Simulation summary

DD-RSH-CAM run on C (Fd-3m), point defect K(C) finished: nearest-neighbour distance dNN of K (neighbour: C), charge +1 = 1.83 Å, potassium displacement from the lattice site in the +1 charge state = 0.40 Å, nearest-neighbour distance dNN of K (neighbour: C), charge 0 = 1.76 Å, potassium displacement from the lattice site in the 0 charge state = 0.56 Å, nearest-neighbour distance dNN of K (neighbour: C), charge -1 = 1.95 Å, potassium displacement from the lattice site in the -1 charge state = 0.28 Å
DD-RSH-CAM run on β-SiC, point defect K(Si) finished: nearest-neighbour distance dNN of K (neighbour: C), charge +1 = 2.33 Å, potassium displacement from the lattice site in the +1 charge state = 0.04 Å, nearest-neighbour distance dNN of K (neighbour: C), charge 0 = 2.32 Å, potassium displacement from the lattice site in the 0 charge state = 0.02 Å, nearest-neighbour distance dNN of K (neighbour: C), charge -1 = 2.28 Å, potassium displacement from the lattice site in the -1 charge state = 0.24 Å